Calculated properties

At the rev-vdW-DF2 level, the reaction SiCH3* → CH3* + Si* on Si-terminated PtSi(011) (axes b < a < c) (remark: not checked against measurements) shows a ΔE_rxn (species adsorbed separately) of -0.32 eV.